DFT results

| Compound | System | Theory | Remark | Result |
|---|---|---|---|---|
| reaction Ni(tmeda)Cl2(g) + 4/21 O3(g) → Ni(s) + 6/7 tmeda(g) + 2/7 HCN(g) + 4/7 CO(g) + 2 HCl(g) | tmeda: tetramethylethylenediamine | RPBE//rev-vdW-DF2 | this method missed its lab check, putting depositions too far uphill | ΔE_elec of reaction 0.13 eV; Gibbs free energy of reaction at 200 °C and 1 bar partial pressure of each gas -2.14 eV; Gibbs free energy of reaction at 300 °C and 1 bar partial pressure of each gas -2.54 eV; Gibbs free energy of reaction at 400 °C and 1 bar partial pressure of each gas -2.94 eV |
| NH2 adsorbed on Rh(211) precovered with 1.7 acac per nm² | 1.78 nm² cell, acac: acetylacetonate | optB88-vdW//rev-vdW-DF2 | the same calculation in rev-vdW-DF2 missed its lab check on clean surfaces; the clean surface's cell may differ in width | ΔE_ads relative to the clean surface (positive = weaker adsorption) 0.06 eV |